dimer-reconstructed Si(100)-(2×1) surface with each dimer atom capped by one H, etch step (*Si)2(*SiH)SiF + HF(g) + HF(g) → (*Si)(*SiH)SiF2 + *SiH + HF(g) (HF breaking the Si-Si back bond, with a second HF as the proton's relay), simulation cell with a 1.18 nm² cross-section parallel to the surface
functional: transition-state theory on ωB97M-V//r²SCAN+rVV10
remark: r2SCAN+rVV10 missed its lab check on barriers
log10 of the first-order rate constant in s⁻¹ for reaction of the adsorbed reactant at 25 °C: -10.6
log10 of the first-order rate constant in s⁻¹ for reaction of the adsorbed reactant at 250 °C: -0.8
log10 of the first-order rate constant in s⁻¹ for reaction of the adsorbed reactant at 600 °C: 4.3

otherwise clean Si(001)-2×1, with its top layer of Ge, reaction AsH* → As* + H* (decomposition of an adsorbed fragment; the group's H moves to a surface Ge atom that is two bonds from its site) bridging the two atoms of one dimer (Ge and Ge), 2.36 nm² cell
functional: transition-state theory on HSE06-D3(BJ)//r²SCAN+rVV10
remark: r2SCAN+rVV10 missed its lab check on barriers
log₁₀(k/s⁻¹) for barrier crossing at 400 °C: 3.4
log₁₀(k/s⁻¹) for barrier crossing at 600 °C: 5.6
log₁₀(k/s⁻¹) for barrier crossing at 800 °C: 7.0
log₁₀(k/s⁻¹) for barrier crossing at 1000 °C: 7.9

OH-terminated amorphous SiO2 (4.1 OH/nm²), reaction O-H* + (O)2Al(OiPr)* → (O)3Al* + iPrOH (later ligand exchange; following O-H* + AlMe2(OiPr) → O-AlMe(OiPr)* + CH4 and then O-H* + O-AlMe(OiPr)* → (O)2Al(OiPr)* + CH4; the grafted Al is bonded to two O, one OH and one Si of the surface), cell cross-section 1.45 nm² parallel to the surface
functional: transition-state theory on rev-vdW-DF2//r²SCAN+rVV10
remark: r2SCAN+rVV10 missed its lab check on barriers; one patch of a glass that a learned potential made; the products lie above the transition state
log10 of the rate constant in s⁻¹ at 100 °C: 8.4
log10 of the rate constant in s⁻¹ at 200 °C: 9.1
log10 of the rate constant in s⁻¹ at 300 °C: 9.6
log10 of the rate constant in s⁻¹ at 400 °C: 10.0